Relaxed structures from a DFT study of Sb substituting for Si at the coincidence interface of tetragonal MoSi2(110) with O-terminated α-quartz SiO2(0001)

They can include metastable forms and reference structures, such as a clean host or a free molecule. Learned potentials proposed many of the starting structures, and made any amorphous part.

A periodic cell (Mo47O84SbSi128), relaxed in r2SCAN with the first 48 atoms held:
260
Lattice="13.5521 0 0 6.7438 11.755 0 -0.2335 0.089 22.9267" pbc="T T T"
Si 16.516 5.208 0.252
Si 14.206 8.975 0.281
Si 16.353 10.419 0.336
Si 7.395 2.476 0.444
Si 11.933 5.32 0.374
Si 7.378 5.059 0.493
Si 9.69 6.48 0.521
Si 7.354 10.395 0.459
Si 11.919 10.469 0.474
Mo 9.691 11.632 0.635
Si 2.939 2.711 0.666
Mo 9.672 3.852 0.741
Mo 14.16 3.919 0.703
Mo 7.372 7.801 0.739
Mo 16.52 7.82 0.676
Mo 18.681 11.581 0.721
Si 5.207 1.284 0.845
Mo 5.17 3.839 0.82
Si 14.221 6.475 0.783
Mo 11.906 7.844 0.814
Mo 14.148 11.671 0.774
Si 9.551 1.259 0.918
Si 5.196 6.381 0.853
Si 9.777 9.135 0.862
Si 18.684 9.075 0.961
Si 13.561 1.619 1.105
Si 11.735 5.017 20.385
Si 16.52 6.663 20.63
Si 7.005 3.799 20.745
Si 12.997 10.16 20.708
Si 10.858 0.272 20.845
Si 2.146 1.629 20.866
O 11.549 3.495 20.899
Si 7.978 8.313 20.953
O 2.802 5.294 21.49
O 13.618 8.91 21.526
O 2.365 0.235 21.636
O 16.378 7.924 21.607
O 7.434 2.557 21.688
O 6.739 5.064 21.739
O 11.591 6.006 21.662
O 17.234 10.795 21.851
O 12.468 11.173 21.883
O 11.331 1.356 22
O 8.478 7.139 22.009
O 7.2 9.367 21.969
O 1.94 2.75 22.056
Si 11.523 3.014 22.494
Si 4.032 0.564 2.945
Mo 1.801 1.886 2.879
Si 8.575 3.206 2.915
Si 13.048 3.307 2.927
Si 6.304 4.484 2.929
Si 10.805 4.502 2.857
Si 15.312 4.53 2.896
Mo 8.557 5.828 2.933
Si 10.82 7.132 2.938
Si 15.355 7.15 2.921
Si 8.515 8.413 2.934
Si 13.062 8.456 2.914
Si 8.55 11.038 2.89
Si 13.072 11.023 2.907
Si 17.549 11.036 2.891
Si 8.537 0.555 3.012
Mo 6.292 1.892 3.011
Mo 10.833 1.873 2.987
Si 4.049 3.231 2.963
Mo 4.037 5.832 3.007
Mo 13.073 5.842 2.956
Si 6.311 7.118 2.975
Si 17.537 8.424 3.019
Mo 6.297 9.729 3.013
Mo 10.788 9.746 3.015
Mo 15.327 9.732 3.005
Si 13.071 0.474 3.067
Si 0.67 1.258 5.211
Si 5.19 1.251 5.21
Si 9.712 1.255 5.222
Si 2.895 2.549 5.185
Si 7.437 2.553 5.226
Si 11.939 2.559 5.218
Mo 14.203 3.846 5.184
Mo 5.166 3.867 5.217
Mo 9.691 3.857 5.214
Si 2.901 5.171 5.225
Si 7.441 5.165 5.196
Si 11.942 5.168 5.206
Si 5.149 6.467 5.209
Si 9.665 6.452 5.169
Si 14.182 6.468 5.178
Mo 7.42 7.77 5.228
Mo 11.935 7.77 5.209
Mo 16.451 7.773 5.239
Si 5.165 9.088 5.241
Si 9.678 9.086 5.199
Si 14.203 9.094 5.195
Si 7.409 10.369 5.244
Si 11.93 10.385 5.222
Si 16.434 10.379 5.218
Mo 9.645 11.711 5.195
Mo 14.184 11.695 5.235
Mo 18.701 11.694 5.238
Si 4.031 0.574 7.411
Mo 1.766 1.909 7.45
Mo 6.272 1.881 7.43
Si 10.81 7.115 7.436
Si 15.325 7.14 7.442
Mo 10.788 9.722 7.445
Si 8.54 0.629 7.517
Si 13.055 0.611 7.471
Mo 10.818 1.929 7.471
Si 4.051 3.219 7.46
Si 8.572 3.208 7.545
Si 13.065 3.203 7.528
Si 6.298 4.474 7.491
Si 10.819 4.487 7.527
Si 15.323 4.499 7.51
Mo 4.017 5.835 7.46
Mo 8.56 5.805 7.465
Mo 13.085 5.806 7.466
Si 6.29 7.123 7.488
Si 8.55 8.415 7.481
Si 13.061 8.436 7.471
Mo 6.277 9.717 7.494
Mo 15.319 9.74 7.474
Si 8.517 11.026 7.478
Si 13.051 11.044 7.507
Si 17.573 11.059 7.507
Si 17.614 8.468 7.552
Si 5.131 1.238 9.604
Si 2.94 2.458 9.636
Mo 5.127 3.898 9.619
Mo 11.965 7.746 9.646
Mo 9.588 11.671 9.632
Si 9.779 1.273 9.72
Si 14.148 1.265 9.673
Si 12.053 5.094 9.745
Si 2.956 5.237 9.733
Si 7.445 5.2 9.654
Si 9.741 6.449 9.676
Si 5.138 6.488 9.726
Si 14.194 6.463 9.691
Mo 7.46 7.746 9.719
Mo 16.447 7.832 9.7
Si 9.738 9.049 9.722
Mo 14.113 11.664 9.705
Mo 18.705 11.699 9.657
Mo 14.307 3.821 9.791
Mo 9.777 3.871 9.795
Si 14.187 9.136 9.762
Si 7.372 10.35 9.777
Si 11.847 10.363 9.758
Si 16.41 10.475 9.756
Mo 5.139 9.14 10.191
Mo 11.964 2.518 10.793
Sb 7.404 2.745 10.761
Si 15.617 3.918 11.878
Si 7.661 6.749 11.913
Si 16.661 8.713 11.934
Si 8.956 11.372 11.907
Si 6.676 0.434 11.969
O 10.202 3.755 11.966
Si 12.306 7.569 11.969
O 3.516 3.204 12.336
O 18.264 8.786 12.524
O 5.292 1.12 12.569
O 12.505 1.98 12.588
O 0.882 0.058 12.742
O 8.782 5.875 12.708
O 13.598 6.958 12.755
O 9.646 10.229 12.818
O 6.358 6.681 12.928
O 15.787 9.604 12.963
O 15.318 4.917 13.13
Si 9.491 4.478 13.225
O 11.343 8.118 13.153
O 7.604 0.14 13.274
Si 4.497 2.326 13.329
Si 13.39 1.024 13.547
Si 5.563 7.905 13.633
Si 14.366 6.028 13.837
Si 10.48 9.306 13.829
O 5.609 3.283 14.018
O 8.293 3.645 14.017
Si 15.235 10.739 13.982
O 10.625 4.88 14.314
O 6.69 8.849 14.312
O 12.381 0.112 14.436
O 3.484 1.604 14.364
O 14.364 1.88 14.54
O 11.544 10.276 14.556
O 13.252 5.284 14.721
O 15.355 6.972 14.704
O 4.465 7.322 14.651
O 16.493 11.436 14.678
O 9.383 8.586 14.759
Si 6.945 3.529 14.932
O 14.219 10.017 15.005
Si 2.217 1.844 15.352
Si 11.788 5.132 15.396
Si 7.901 8.7 15.394
Si 17.873 11.755 15.451
Si 16.711 7.093 15.586
Si 12.745 10.24 15.643
O 6.715 4.901 15.769
O 7.042 2.296 15.99
O 2.399 3.284 16.032
O 10.912 1.403 16.217
O 11.45 6.505 16.191
O 7.656 7.346 16.201
O 7.879 10.003 16.324
O 2.263 0.648 16.436
O 11.9 3.873 16.401
O 3.381 5.725 16.403
O 12.693 11.65 16.408
O 18.145 10.538 16.488
O 16.571 8.378 16.555
O 12.475 8.979 16.585
Si 7.266 5.945 16.876
Si 6.577 1.209 17.103
Si 2.699 4.439 17.111
Si 11.325 2.602 17.211
Si 11.955 7.611 17.253
Si 8.483 11.135 17.291
Si 17.36 9.485 17.445
O 8.614 5.326 17.52
O 14.828 4.881 17.733
O 7.919 0.753 17.9
O 10.004 3.096 18.01
O 6.109 6.283 17.959
O 13.234 7.032 18.037
O 5.408 1.798 18.063
O 12.479 2.039 18.2
O 3.738 3.876 18.201
O 10.698 8.042 18.187
O 9.707 10.532 18.17
O 7.25 11.609 18.204
O 4.92 8.707 18.336
O 16.254 10.326 18.292
Si 9.352 4.438 18.645
Si 14.171 5.943 18.764
Si 4.541 2.761 19.048
Si 5.566 7.378 19.033
Si 15.34 11.494 18.963
Si 13.247 0.926 19.084
Si 10.344 9.347 19.083
O 10.563 5.306 19.296
O 15.381 6.717 19.479
O 8.222 4.054 19.723
O 13.216 5.124 19.766
O 11.719 9.816 19.779
O 14.139 10.837 19.802
O 9.575 0.614 19.934
O 3.439 1.946 19.922
O 4.434 6.671 19.921
O 6.871 7.804 19.908
O 18.899 11.806 19.916
O 0.764 1.677 20.027
O 5.609 3.505 19.995
O 9.243 8.933 20.198

A periodic cell (Mo47O84SbSi128), relaxed in r2SCAN with the first 48 atoms held:
260
Lattice="13.5521 0 0 6.7438 11.755 0 -0.2335 0.089 22.9267" pbc="T T T"
Si 16.516 5.208 0.252
Si 14.206 8.975 0.281
Si 16.353 10.419 0.336
Si 7.395 2.476 0.444
Si 11.933 5.32 0.374
Si 7.378 5.059 0.493
Si 9.69 6.48 0.521
Si 7.354 10.395 0.459
Si 11.919 10.469 0.474
Mo 9.691 11.632 0.635
Si 2.939 2.711 0.666
Mo 9.672 3.852 0.741
Mo 14.16 3.919 0.703
Mo 7.372 7.801 0.739
Mo 16.52 7.82 0.676
Mo 18.681 11.581 0.721
Si 5.207 1.284 0.845
Mo 5.17 3.839 0.82
Si 14.221 6.475 0.783
Mo 11.906 7.844 0.814
Mo 14.148 11.671 0.774
Si 9.551 1.259 0.918
Si 5.196 6.381 0.853
Si 9.777 9.135 0.862
Si 18.684 9.075 0.961
Si 13.561 1.619 1.105
Si 11.735 5.017 20.385
Si 16.52 6.663 20.63
Si 7.005 3.799 20.745
Si 12.997 10.16 20.708
Si 10.858 0.272 20.845
Si 2.146 1.629 20.866
O 11.549 3.495 20.899
Si 7.978 8.313 20.953
O 2.802 5.294 21.49
O 13.618 8.91 21.526
O 2.365 0.235 21.636
O 16.378 7.924 21.607
O 7.434 2.557 21.688
O 6.739 5.064 21.739
O 11.591 6.006 21.662
O 17.234 10.795 21.851
O 12.468 11.173 21.883
O 11.331 1.356 22
O 8.478 7.139 22.009
O 7.2 9.367 21.969
O 1.94 2.75 22.056
Si 11.523 3.014 22.494
Si 4.029 0.561 2.941
Mo 1.8 1.882 2.882
Si 8.575 3.203 2.908
Si 13.048 3.306 2.921
Si 6.303 4.481 2.929
Si 10.805 4.501 2.854
Si 15.313 4.529 2.895
Mo 8.553 5.827 2.939
Si 10.82 7.13 2.937
Si 15.358 7.146 2.922
Si 8.513 8.409 2.934
Si 13.062 8.453 2.912
Si 8.549 11.033 2.889
Si 13.07 11.019 2.9
Si 17.548 11.03 2.886
Si 8.533 0.55 3.005
Mo 6.288 1.893 3.01
Mo 10.835 1.868 2.985
Si 4.049 3.229 2.964
Mo 4.039 5.829 3.017
Mo 13.075 5.84 2.958
Si 6.311 7.115 2.98
Si 17.537 8.419 3.024
Mo 6.294 9.723 3.018
Mo 10.786 9.743 3.017
Mo 15.328 9.726 3.008
Si 13.07 0.468 3.064
Si 5.187 1.245 5.186
Si 0.669 1.251 5.204
Si 9.715 1.253 5.199
Si 2.893 2.542 5.183
Si 7.433 2.549 5.222
Si 11.94 2.553 5.208
Mo 14.202 3.842 5.188
Mo 5.164 3.859 5.235
Mo 9.692 3.855 5.202
Si 2.903 5.17 5.234
Si 7.442 5.16 5.197
Si 11.941 5.165 5.198
Si 9.663 6.448 5.172
Si 5.147 6.461 5.223
Si 14.18 6.465 5.176
Mo 7.42 7.764 5.243
Mo 11.934 7.766 5.214
Si 9.677 9.079 5.198
Si 14.202 9.09 5.192
Si 7.406 10.36 5.245
Si 11.928 10.379 5.218
Si 16.43 10.372 5.211
Mo 9.646 11.706 5.202
Mo 14.177 11.696 5.23
Mo 18.703 11.683 5.24
Mo 16.452 7.764 5.258
Si 5.163 9.078 5.252
Si 4.029 0.567 7.414
Mo 1.765 1.895 7.446
Si 10.81 7.107 7.435
Mo 10.793 9.725 7.45
Si 8.567 0.605 7.456
Si 13.054 0.602 7.464
Mo 6.304 1.89 7.467
Mo 10.81 1.918 7.45
Si 4.048 3.201 7.459
Si 8.58 3.204 7.499
Si 13.056 3.191 7.514
Si 6.29 4.501 7.5
Si 10.822 4.477 7.514
Si 15.303 4.483 7.484
Mo 4.019 5.819 7.503
Mo 8.561 5.786 7.477
Mo 13.077 5.798 7.47
Si 6.306 7.121 7.513
Si 15.313 7.141 7.453
Si 8.555 8.403 7.489
Si 13.055 8.43 7.466
Mo 6.278 9.703 7.51
Mo 15.303 9.75 7.479
Si 8.513 11.017 7.476
Si 13.048 11.045 7.492
Si 17.577 11.043 7.497
Si 17.599 8.455 7.583
Si 5.114 1.223 9.633
Si 2.907 2.427 9.64
Mo 5.134 3.781 9.626
Mo 9.579 11.662 9.635
Si 14.131 1.249 9.669
Si 9.777 1.282 9.716
Si 7.571 5.054 9.721
Si 12.04 5.069 9.739
Si 2.836 5.152 9.669
Si 9.753 6.429 9.68
Si 14.161 6.468 9.709
Mo 7.535 7.716 9.749
Mo 11.958 7.75 9.65
Mo 16.37 7.864 9.723
Si 9.744 9.037 9.739
Si 11.839 10.367 9.74
Si 16.382 10.485 9.739
Mo 14.123 11.734 9.691
Mo 18.687 11.703 9.651
Si 7.373 2.548 9.753
Mo 9.763 3.836 9.766
Mo 14.274 3.792 9.787
Si 14.164 9.15 9.773
Si 7.393 10.315 9.779
Sb 5.115 6.433 10.113
Mo 18.655 9.26 10.237
Mo 11.933 2.506 10.815
Si 6.761 0.572 11.916
O 10.09 3.655 11.941
Si 15.587 3.919 11.871
Si 16.648 8.789 11.944
Si 8.93 11.393 11.901
Si 7.75 6.776 11.963
Si 12.293 7.598 11.975
O 3.512 3.248 12.318
O 5.407 1.303 12.506
O 18.259 8.82 12.546
O 12.483 2.018 12.623
O 0.855 0.09 12.724
O 8.829 5.859 12.753
O 13.578 6.989 12.771
O 9.615 10.264 12.832
O 15.792 9.722 12.944
O 6.431 6.757 12.975
O 15.303 4.942 13.106
O 7.669 0.295 13.238
Si 9.476 4.419 13.224
O 11.34 8.174 13.156
Si 4.509 2.402 13.313
Si 13.388 1.057 13.556
Si 5.575 7.957 13.658
Si 14.362 6.049 13.832
Si 10.461 9.346 13.835
O 5.57 3.38 14.043
O 8.256 3.618 14.005
Si 15.241 10.855 13.959
O 3.515 1.615 14.322
O 10.649 4.783 14.292
O 6.67 8.927 14.348
O 12.399 0.144 14.465
O 14.396 1.903 14.526
O 11.506 10.331 14.57
O 13.257 5.292 14.716
O 15.363 6.989 14.691
O 4.478 7.335 14.654
O 16.499 11.5 14.698
O 9.368 8.607 14.756
Si 6.925 3.535 14.946
O 14.19 10.128 14.94
Si 2.254 1.85 15.329
Si 11.79 5.114 15.382
Si 7.894 8.729 15.408
Si 17.885 11.783 15.471
Si 16.716 7.106 15.58
Si 12.731 10.26 15.628
O 6.737 4.892 15.806
O 6.996 2.267 15.964
O 2.444 3.283 16.024
O 11.424 6.492 16.16
O 7.637 7.356 16.177
O 10.926 1.419 16.252
O 2.299 0.641 16.4
O 11.926 3.883 16.417
O 3.381 5.736 16.395
O 7.894 10.004 16.369
O 16.569 8.39 16.55
O 12.52 8.935 16.495
O 18.145 10.547 16.489
O 12.667 11.623 16.473
Si 7.268 5.967 16.887
Si 6.558 1.206 17.114
Si 2.708 4.447 17.105
Si 11.329 2.628 17.233
Si 11.956 7.605 17.208
Si 8.501 11.164 17.297
Si 17.353 9.498 17.445
O 8.622 5.381 17.543
O 14.829 4.879 17.718
O 7.912 0.775 17.907
O 9.994 3.129 18
O 6.102 6.306 17.956
O 13.222 7.016 18.011
O 5.397 1.815 18.066
O 10.707 8.083 18.131
O 12.468 2.077 18.241
O 3.739 3.899 18.21
O 9.712 10.571 18.199
O 7.258 11.669 18.18
O 4.908 8.722 18.345
O 16.242 10.34 18.281
Si 9.348 4.465 18.652
Si 14.168 5.94 18.751
Si 5.558 7.392 19.037
Si 15.333 11.507 18.963
Si 13.242 0.947 19.093
Si 4.534 2.776 19.053
Si 10.347 9.355 19.074
O 10.56 5.324 19.306
O 15.376 6.712 19.476
O 8.214 4.06 19.717
O 13.212 5.123 19.755
O 11.722 9.806 19.78
O 14.134 10.843 19.8
O 9.575 0.618 19.934
O 3.43 1.952 19.914
O 4.431 6.674 19.919
O 6.863 7.812 19.912
O 18.898 11.805 19.911
O 0.756 1.684 20.046
O 5.603 3.509 20.004
O 9.244 8.913 20.177

A periodic cell (Mo47O84SbSi128), relaxed in r2SCAN with the first 48 atoms held:
260
Lattice="13.5521 0 0 6.7438 11.755 0 -0.2335 0.089 22.9267" pbc="T T T"
Si 16.516 5.208 0.252
Si 14.206 8.975 0.281
Si 16.353 10.419 0.336
Si 7.395 2.476 0.444
Si 11.933 5.32 0.374
Si 7.378 5.059 0.493
Si 9.69 6.48 0.521
Si 7.354 10.395 0.459
Si 11.919 10.469 0.474
Mo 9.691 11.632 0.635
Si 2.939 2.711 0.666
Mo 9.672 3.852 0.741
Mo 14.16 3.919 0.703
Mo 7.372 7.801 0.739
Mo 16.52 7.82 0.676
Mo 18.681 11.581 0.721
Si 5.207 1.284 0.845
Mo 5.17 3.839 0.82
Si 14.221 6.475 0.783
Mo 11.906 7.844 0.814
Mo 14.148 11.671 0.774
Si 9.551 1.259 0.918
Si 5.196 6.381 0.853
Si 9.777 9.135 0.862
Si 18.684 9.075 0.961
Si 13.561 1.619 1.105
Si 11.735 5.017 20.385
Si 16.52 6.663 20.63
Si 7.005 3.799 20.745
Si 12.997 10.16 20.708
Si 10.858 0.272 20.845
Si 2.146 1.629 20.866
O 11.549 3.495 20.899
Si 7.978 8.313 20.953
O 2.802 5.294 21.49
O 13.618 8.91 21.526
O 2.365 0.235 21.636
O 16.378 7.924 21.607
O 7.434 2.557 21.688
O 6.739 5.064 21.739
O 11.591 6.006 21.662
O 17.234 10.795 21.851
O 12.468 11.173 21.883
O 11.331 1.356 22
O 8.478 7.139 22.009
O 7.2 9.367 21.969
O 1.94 2.75 22.056
Si 11.523 3.014 22.494
Si 4.032 0.56 2.939
Mo 1.801 1.881 2.882
Si 8.579 3.202 2.914
Si 13.047 3.301 2.928
Si 6.306 4.478 2.926
Si 10.808 4.497 2.857
Si 15.31 4.525 2.894
Mo 8.558 5.823 2.938
Si 10.822 7.127 2.938
Si 15.356 7.144 2.918
Si 8.517 8.407 2.931
Si 13.063 8.45 2.91
Si 8.552 11.033 2.887
Si 13.073 11.019 2.9
Si 17.55 11.032 2.887
Si 8.537 0.551 3.009
Mo 6.293 1.89 3.011
Mo 10.835 1.869 2.993
Si 4.05 3.226 2.962
Mo 4.037 5.827 3.007
Mo 13.074 5.837 2.959
Si 6.313 7.112 2.973
Si 17.537 8.418 3.016
Mo 6.299 9.725 3.012
Mo 10.79 9.741 3.016
Mo 15.328 9.726 3.003
Si 13.072 0.47 3.064
Si 5.191 1.242 5.181
Si 0.672 1.251 5.207
Si 9.72 1.254 5.216
Si 2.896 2.541 5.182
Si 7.441 2.548 5.233
Si 11.937 2.549 5.244
Mo 14.204 3.839 5.192
Mo 5.169 3.856 5.223
Mo 9.695 3.851 5.22
Si 2.902 5.164 5.219
Si 7.447 5.158 5.192
Si 11.944 5.158 5.208
Si 9.666 6.443 5.177
Si 5.151 6.457 5.203
Si 14.181 6.459 5.175
Mo 7.427 7.758 5.225
Mo 11.939 7.761 5.216
Mo 16.453 7.763 5.243
Si 5.169 9.077 5.229
Si 9.683 9.077 5.195
Si 14.203 9.086 5.181
Si 7.414 10.36 5.238
Si 11.933 10.377 5.219
Si 16.434 10.37 5.206
Mo 9.653 11.705 5.199
Mo 14.184 11.692 5.238
Mo 18.702 11.686 5.237
Si 4.042 0.57 7.414
Mo 1.779 1.893 7.45
Si 10.811 7.106 7.44
Si 15.327 7.129 7.439
Mo 10.8 9.719 7.45
Si 8.568 0.6 7.477
Si 13.062 0.586 7.466
Mo 6.303 1.889 7.461
Mo 10.817 1.917 7.494
Si 4.051 3.207 7.451
Si 8.589 3.203 7.541
Si 13.059 3.18 7.534
Si 6.297 4.497 7.477
Si 10.811 4.48 7.549
Si 15.327 4.488 7.496
Mo 4.019 5.817 7.47
Mo 8.553 5.792 7.484
Mo 13.087 5.795 7.482
Si 6.294 7.116 7.476
Si 8.552 8.405 7.473
Si 13.064 8.423 7.467
Si 17.619 8.447 7.529
Mo 6.293 9.697 7.461
Mo 15.315 9.733 7.473
Si 8.529 11.013 7.465
Si 13.054 11.038 7.49
Si 17.593 11.042 7.486
Si 0.62 1.171 9.648
Si 5.113 1.256 9.637
Si 2.927 2.437 9.643
Mo 5.131 3.856 9.605
Mo 18.769 11.549 9.635
Mo 9.606 11.655 9.637
Si 7.296 2.589 9.721
Si 7.44 5.129 9.741
Si 12.032 5.111 9.743
Si 5.147 6.482 9.7
Si 9.707 6.478 9.69
Si 14.202 6.462 9.688
Mo 7.445 7.729 9.706
Mo 11.969 7.747 9.652
Mo 16.454 7.814 9.7
Si 9.744 9.038 9.719
Si 7.419 10.293 9.743
Si 16.445 10.345 9.658
Mo 14.096 11.717 9.709
Mo 14.287 3.775 9.779
Si 2.97 5.247 9.773
Si 14.193 9.13 9.768
Si 11.857 10.364 9.753
Mo 9.702 3.963 9.854
Sb 9.845 1.229 10.243
Mo 5.178 9.115 10.324
Mo 12.262 2.564 10.793
Si 15.697 4.006 11.81
Si 6.722 0.522 11.938
O 9.89 3.918 11.941
Si 7.572 6.796 11.919
Si 16.622 8.702 11.94
Si 8.981 11.365 11.91
Si 12.31 7.587 11.975
O 3.534 3.236 12.335
O 5.41 1.297 12.545
O 18.237 8.844 12.547
O 12.656 2.049 12.6
O 13.617 6.993 12.746
O 0.926 0.059 12.772
O 8.692 6.067 12.849
O 9.646 10.192 12.804
O 6.232 6.689 12.887
O 15.755 9.658 12.917
O 15.318 4.943 13.094
O 7.647 0.234 13.246
O 11.359 8.115 13.179
Si 4.504 2.393 13.341
Si 9.349 4.618 13.269
Si 13.455 1.036 13.58
Si 5.521 7.926 13.646
Si 14.356 6.03 13.819
Si 10.483 9.301 13.839
Si 15.237 10.795 13.949
O 8.191 3.735 14.041
O 5.531 3.385 14.093
O 3.512 1.589 14.338
O 10.569 4.908 14.304
O 6.697 8.826 14.303
O 12.385 0.149 14.418
O 14.405 1.86 14.611
O 11.533 10.301 14.553
O 13.213 5.268 14.652
O 15.32 6.957 14.735
O 4.418 7.377 14.67
O 16.51 11.456 14.652
O 9.392 8.595 14.785
Si 6.878 3.596 14.987
O 14.208 10.08 14.96
Si 2.281 1.844 15.373
Si 11.761 5.142 15.362
Si 7.903 8.724 15.399
Si 17.882 11.766 15.44
Si 16.676 7.114 15.61
Si 12.743 10.266 15.63
O 6.67 4.963 15.824
O 7.004 2.337 16.01
O 2.477 3.297 16.023
O 10.914 1.399 16.227
O 11.466 6.518 16.167
O 7.653 7.402 16.257
O 7.876 10.062 16.28
O 11.879 3.879 16.364
O 3.385 5.755 16.429
O 12.692 11.667 16.411
O 2.346 0.663 16.47
O 18.143 10.53 16.459
O 16.526 8.4 16.575
O 12.503 8.986 16.556
Si 7.262 5.993 16.916
Si 6.559 1.231 17.113
Si 2.714 4.453 17.117
Si 11.321 2.618 17.201
Si 11.976 7.621 17.231
Si 8.495 11.155 17.287
Si 17.343 9.507 17.44
O 8.612 5.357 17.533
O 14.822 4.871 17.714
O 7.901 0.787 17.915
O 9.997 3.114 17.994
O 6.1 6.31 17.99
O 13.251 7.035 18.016
O 5.381 1.806 18.065
O 12.478 2.072 18.198
O 3.734 3.904 18.23
O 10.721 8.049 18.168
O 9.688 10.513 18.176
O 7.248 11.646 18.174
O 4.897 8.729 18.341
O 16.252 10.372 18.276
Si 9.348 4.449 18.646
Si 14.174 5.938 18.75
Si 5.551 7.409 19.048
Si 15.33 11.521 18.968
Si 13.243 0.948 19.074
Si 4.532 2.773 19.059
Si 10.349 9.336 19.081
O 10.56 5.311 19.301
O 15.389 6.703 19.468
O 8.217 4.053 19.716
O 13.211 5.128 19.752
O 11.72 9.818 19.776
O 14.136 10.841 19.799
O 9.568 0.627 19.946
O 3.435 1.947 19.923
O 4.436 6.686 19.936
O 6.861 7.836 19.908
O 18.892 11.82 19.899
O 0.763 1.681 20.027
O 5.607 3.505 20.002
O 9.254 8.908 20.196
